Calculated properties

When CaSr<sub>4</sub>S<sub>5</sub> (I4/mmm, No. 139) (absolute temperature 300 K) is calculated with r2SCAN+rVV10, the a-axis phonon thermal conductivity κ<sub>ph</sub> is 10 W m-1 K-1, the lattice contribution to the b-axis thermal conductivity is 10 W m-1 K-1 and the LTC along the c-axis is 6.7 W m-1 K-1.
We ran DFT-r2SCAN on Y<sub>4</sub>N<sub>2</sub>Te<sub>2</sub>S (C2/m, No. 12) and found that its frequency of the most intense IR-active phonon is 569 cm-1, its IR intensity of the most intense mode is 3338 km/mol, its IR intensity summed over all modes is 9151 km/mol and its maximum polar-mode LO frequency ω<sub>LO</sub> is 671 cm-1.
When CaC<sub>2</sub>O<sub>2</sub>N<sub>2</sub> (R3c, No. 161) is calculated with DFT-r2SCAN, the frequency of the most intense IR-active phonon is 1512 cm-1, the IR intensity of the most intense mode is 1318 km/mol, the IR intensity summed over all modes is 5285 km/mol and the maximum polar-mode LO frequency ω<sub>LO</sub> is 1613 cm-1.
We ran DFT-r2SCAN on CuAlSe2 (R3m) (remark: may be too low, without LO-TO splitting) and found that its ω<sub>max</sub> is 444 cm-1.
We ran r2SCAN+rVV10 on InCd<sub>2</sub>AgSe<sub>4</sub> (I-42m, No. 121) and found that its averaged Ag self-IFC is 50 N/m, its averaged Cd self-IFC is 88 N/m, its averaged In self-IFC is 141 N/m and its averaged Se self-IFC is 120 N/m.
When electrons as charge carriers in ScSeS (C2/m, No. 12) is calculated with r2SCAN+SOC (remark: The undoped crystal's own electrons and holes change the coefficient by 10 μV/K or more up to 10¹⁹ per cm³ at 600 K and up to 10²⁰ at 900 K, and the second set's often at heavier doping and lower temperature too. Those values hang on the gap, and on giving electrons and holes the same relaxation time. r2SCAN usually makes a gap too narrow. HSE06 gives these bands a gap of 0.89 eV), the peak relaxation-time-normalized power factor at 300 K is 7.0 ×10¹⁰ W/(m K² s), the peak relaxation-time-normalized power factor at 600 K is 19 ×10¹⁰ W/(m K² s) and the peak relaxation-time-normalized power factor at 900 K is 33 ×10¹⁰ W/(m K² s).
When Pb<sub>2</sub>Se<sub>5</sub> (P1, No. 1) is calculated with r2SCAN+SOC (remark: The undoped crystal's own electrons and holes change the coefficient by 10 μV/K or more up to 10¹⁸ per cm³ at 300 K, up to 10¹⁹ at 600 K and up to 10²⁰ at 900 K, and the second set's often at heavier doping and lower temperature too. Those values, of which some even have their sign reversed, hang on the gap, and on giving electrons and holes the same relaxation time. r2SCAN usually makes a gap too narrow. HSE06 gives these bands a gap of 0.59 eV), the n<sub>i</sub>(300 K) is 2e+17 cm^-3, the n<sub>i</sub>(600 K) is 6.9e+18 cm^-3 and the n<sub>i</sub>(900 K) is 3.3e+19 cm^-3.
We ran DFT-r2SCAN on LiNaSe (Pnma, No. 62) and found that its electron Fröhlich coupling constant is 1.42, its polaronic binding energy of a conduction electron is 47 meV, its m*<sub>pol</sub> (electron) is 0.34 m₀, its hole Fröhlich parameter α<sub>h</sub> is 3.09, its polaron binding energy E<sub>p</sub> (holes) is 106 meV and its effective LO phonon energy ħω_LO is 33 meV.